[PBE0-D3(BJ)/SMD//B3LYP-D4 with no outer waters] aqueous conversion of [Zr(C2O4)(OH)3(H2O)]⁻ (distorted octahedral, singlet, ligand bound by 2 carboxyl O) to [Zr(C2O4)(OH)3(H2O)2]⁻ (pentagonal bipyramidal, singlet, ligand bound by 2 carboxyl O), balanced by liquid water; ligand, in any protonation state: oxalate (remark: not checked against measurements): change in standard Gibbs free energy at 25 °C = 29.9 kJ mol⁻¹
[r²SCAN-D4/SMD//B3LYP-D4 with no outer waters] aqueous conversion of [Cu(C2H2O2S)(H2O)2]⁻ (distorted T-shaped, singlet, ligand bound by 1 thiol S) to [Cu(C2H2O2S)(H2O)]⁻ (T-shaped, singlet, ligand bound by 1 carboxyl O and 1 thiol S), balanced by liquid water; ligand, in any protonation state: thioglycolate (remark: not checked against measurements): change in standard Gibbs free energy at 25 °C = -6.4 kJ mol⁻¹
[r²SCAN-D4/SMD//B3LYP-D4 with no outer waters] the aqueous conversion of [Bi(HO2)2(H2O)4]⁺ (roughly octahedral, singlet, ligand bound by 2 O, protonated at O ×2) to [Bi(HO2)2(H2O)5]⁺ (pentagonal bipyramidal, singlet, ligand bound by 2 O, protonated at O ×2), balanced by liquid water; ligand, in any protonation state: peroxide (remark: not checked against measurements): change in standard Gibbs free energy at 25 °C = 11.2 kJ mol⁻¹
[r²SCAN-D4/SMD//B3LYP-D4 with no outer waters] aqueous conversion of [Ni(NH2OH)(H2O)5]²⁺ (octahedral, triplet, ligand bound by 1 amine N, protonated at O on N) to [Ni(NH2OH)(H2O)5]²⁺ (octahedral, triplet, ligand bound by 1 O on N, protonated at amine N), ligand, in any protonation state: hydroxylamine (remark: not checked against measurements): change in standard Gibbs free energy at 25 °C = 4.5 kJ mol⁻¹
[PBE0-D3(BJ)/SMD//B3LYP-D4 with no outer waters] the aqueous conversion of [Zn(H2NSO3)(H2O)5]⁺ (octahedral, singlet, ligand bound by 1 amide N) to [Zn(H2NSO3)(H2O)4]⁺ (trigonal bipyramidal, singlet, ligand bound by 1 amide N), balanced by liquid water; ligand, in any protonation state: sulfamate (remark: not checked against measurements): change in standard Gibbs free energy at 25 °C = 11.6 kJ mol⁻¹
[ωB97M-V/SMD//B3LYP-D4 with no outer waters] aqueous conversion of [Co(CH2N5)(H2O)5]⁺ (octahedral, quartet, ligand bound by 1 ring N) to [Co(CH2N5)(H2O)4]⁺ (trigonal bipyramidal, quartet, ligand bound by 1 ring N), balanced by liquid water; ligand, in any protonation state: 5-aminotetrazolate (remark: not checked against measurements): change in standard Gibbs free energy at 25 °C = 21.4 kJ mol⁻¹
[PBE0-D3(BJ)/SMD//B3LYP-D4 with no outer waters] aqueous conversion of [Cu(C3H3O4)(H2O)4]⁺ (square pyramidal, doublet, ligand bound by 1 carboxyl O, protonated at carboxyl O) to [Cu(C3H3O4)(H2O)3]⁺ (square pyramidal, doublet, ligand bound by 2 carboxyl O, protonated at carboxyl O), balanced by liquid water; ligand, in any protonation state: malonate (remark: not checked against measurements): change in standard Gibbs free energy at 25 °C = -1.8 kJ mol⁻¹
[PBE0-D3(BJ)/SMD//B3LYP-D4 with no outer waters] the aqueous conversion of [Sc(C3H2O4)(H2O)4]⁺ (octahedral, singlet, ligand bound by 2 carboxyl O) to [Sc(C3H2O4)(H2O)6]⁺ (square antiprismatic, singlet, ligand bound by 2 carboxyl O), balanced by liquid water; ligand, in any protonation state: malonate (remark: not checked against measurements): change in standard Gibbs free energy at 25 °C = 35.8 kJ mol⁻¹
[ωB97M-V/SMD//B3LYP-D4 with 12 explicit outer waters and a learned potential's vibrations] aqueous conversion of [Cd(C2H3O2)(H2O)5]⁺ (octahedral, singlet, ligand bound by 1 carboxyl O) to [Cd(C2H3O2)(H2O)6]⁺ (capped octahedral, singlet, ligand bound by 1 carboxyl O), balanced by liquid water; ligand, in any protonation state: acetate (remark: not checked against measurements; unsure by about 10 kJ/mol): change in standard Gibbs free energy at 25 °C = 25.0 kJ mol⁻¹
[ωB97M-V/SMD//B3LYP-D4 with 12 explicit outer waters and a learned potential's vibrations] aqueous conversion of [BiCl2(H2O)6]⁺ (square antiprismatic, singlet) to [BiCl2(H2O)4]⁺ (pentagonal pyramidal, singlet), balanced by liquid water (remark: not checked against measurements; unsure by about 10 kJ/mol): change in standard Gibbs free energy at 25 °C = 25.0 kJ mol⁻¹
[ωB97M-V/SMD//B3LYP-D4 with no outer waters] aqueous conversion of [Ba(NH3)(H2O)8]²⁺ (capped square antiprismatic, singlet) to [Ba(NH3)(H2O)7]²⁺ (square antiprismatic, singlet), balanced by liquid water (remark: not checked against measurements): change in standard Gibbs free energy at 25 °C = -10.7 kJ mol⁻¹
[LC-ωPBE-D3(BJ)/SMD//B3LYP-D4 with no outer waters] aqueous conversion of [Mn(NH2OH)2(H2O)4]²⁺ (octahedral, sextet, ligand bound by 1 O on N and 1 amine N, protonated at O on N and amine N) to [Mn(NH2OH)2(H2O)4]²⁺ (octahedral, sextet, ligand bound by 2 O on N, protonated at amine N ×2), ligand, in any protonation state: hydroxylamine (remark: not checked against measurements): change in standard Gibbs free energy at 25 °C = 11.4 kJ mol⁻¹
[ωB97M-V/SMD//B3LYP-D4 with no outer waters] the aqueous conversion of [Fe(NO3)3(H2O)2] (pentagonal bipyramidal, sextet, ligand bound by 5 O) to [Fe(NO3)3(H2O)3] (pentagonal bipyramidal, sextet, ligand bound by 4 O), balanced by liquid water; ligand, in any protonation state: nitrate (remark: not checked against measurements): change in standard Gibbs free energy at 25 °C = 16.4 kJ mol⁻¹
[LC-ωPBE-D3(BJ)/SMD//B3LYP-D4 with no outer waters] aqueous conversion of [Co(OH)(H2O)5]²⁺ (octahedral, singlet) to [Co(OH)(H2O)5]²⁺ (octahedral, quintet) (remark: not checked against measurements): change in standard Gibbs free energy at 25 °C = 0.5 kJ mol⁻¹
[ωB97M-V/SMD//B3LYP-D4 with no outer waters] aqueous conversion of [VO(H2O2)(O2)(H2O)3]⁺ (distorted pentagonal bipyramidal, singlet, ligand bound by 2 O and 1 OH, protonated at O and coordinated O) to [VO(H2O2)(O2)(H2O)2]⁺ (pentagonal pyramidal, singlet, ligand bound by 2 O and 1 OH, protonated at O and coordinated O), balanced by liquid water; ligand, in any protonation state: peroxide (remark: not checked against measurements): change in standard Gibbs free energy at 25 °C = 10.0 kJ mol⁻¹
[ωB97M-V/SMD//B3LYP-D4 with no outer waters] the aqueous conversion of [In(C6H12NO4)(H2O)3]²⁺ (capped octahedral, singlet, ligand bound by 2 alcohol OH, 1 amine N and 1 carboxyl O, protonated at coordinated alcohol O ×2) to [In(C6H12NO4)(H2O)4]²⁺ (capped trigonal prismatic, singlet, ligand bound by 1 alcohol OH, 1 amine N and 1 carboxyl O, protonated at alcohol O and coordinated alcohol O), balanced by liquid water; ligand, in any protonation state: bicinate (remark: not checked against measurements): change in standard Gibbs free energy at 25 °C = 34.2 kJ mol⁻¹
[LC-ωPBE-D3(BJ)/SMD//B3LYP-D4 with no outer waters] the aqueous conversion of [RuF(OH)3(H2O)2]⁻ (octahedral, doublet) to [RuF(OH)3]⁻ (square planar, quartet), balanced by liquid water (remark: not checked against measurements): change in standard Gibbs free energy at 25 °C = -17.3 kJ mol⁻¹
[r²SCAN-D4/SMD//B3LYP-D4 with no outer waters] aqueous conversion of [Ce(OH)3(H2O)3] (distorted octahedral, doublet) to [Ce(OH)3(H2O)2] (trigonal bipyramidal, doublet), balanced by liquid water (remark: not checked against measurements; Ce's f orbital was held fixed, which can move it by several kJ/mol): change in standard Gibbs free energy at 25 °C = -1.1 kJ mol⁻¹
[ωB97M-V/SMD//B3LYP-D4 with 12 explicit outer waters and a learned potential's vibrations] the aqueous conversion of [In(C2H7NO)2(H2O)2]³⁺ (octahedral, singlet, ligand bound by 2 alcohol OH and 2 amine N, protonated at coordinated alcohol O ×2) to [In(C2H7NO)2(H2O)3]³⁺ (octahedral, singlet, ligand bound by 1 alcohol OH and 2 amine N, protonated at alcohol O and coordinated alcohol O), balanced by liquid water; ligand, in any protonation state: ethanolamine (remark: not checked against measurements; unsure by about 10 kJ/mol): change in standard Gibbs free energy at 25 °C = 10.0 kJ mol⁻¹
[PBE0-D3(BJ)/SMD//B3LYP-D4 with no outer waters] aqueous conversion of [SrF(H2O)7]⁺ (distorted square antiprismatic, singlet) to [SrF(H2O)6]⁺ (pentagonal bipyramidal, singlet), balanced by liquid water (remark: not checked against measurements): change in standard Gibbs free energy at 25 °C = 9.6 kJ mol⁻¹
[ωB97M-V/SMD//B3LYP-D4 with no outer waters] aqueous conversion of [Ag(H2O)5]⁺ (trigonal bipyramidal, singlet) to [Ag(H2O)2]⁺ (linear, singlet), balanced by liquid water (remark: not checked against measurements; a structure keeps a stray imaginary mode): change in standard Gibbs free energy at 25 °C = -3.4 kJ mol⁻¹
[r²SCAN-D4/SMD//B3LYP-D4 with no outer waters] aqueous conversion of [Cr(C2H6O7P2)(H2O)4]⁺ (octahedral, quartet, ligand bound by 2 phosphoryl O, protonated at alcohol O and phosphoryl O ×2) to [Cr(C2H6O7P2)(H2O)5]⁺ (octahedral, quartet, ligand bound by 1 phosphoryl O, protonated at alcohol O and phosphoryl O ×2), balanced by liquid water; ligand, in any protonation state: 1-hydroxyethane-1,1-diphosphonate (remark: not checked against measurements): change in standard Gibbs free energy at 25 °C = 33.4 kJ mol⁻¹
[ωB97M-V/SMD//B3LYP-D4 with no outer waters] aqueous conversion of [VO(C6H5O2)(OH)2] (tetrahedral, singlet, ligand bound by 1 phenolic O, protonated at phenolic O) to [VO(C6H5O2)(OH)2(H2O)] (trigonal bipyramidal, singlet, ligand bound by 1 phenolic O, protonated at phenolic O), balanced by liquid water; ligand, in any protonation state: catecholate (remark: not checked against measurements): change in standard Gibbs free energy at 25 °C = 7.6 kJ mol⁻¹
[ωB97M-V/SMD//B3LYP-D4 with no outer waters] aqueous conversion of [Fe(C2H3N3)(H2O)5]³⁺ (octahedral, sextet, ligand bound by 1 ring N, protonated at ring N) to [Fe(C2H3N3)(H2O)6]³⁺ (pentagonal bipyramidal, sextet, ligand bound by 1 ring N, protonated at ring N), balanced by liquid water; ligand, in any protonation state: 1,2,4-triazole (remark: not checked against measurements): change in standard Gibbs free energy at 25 °C = 34.3 kJ mol⁻¹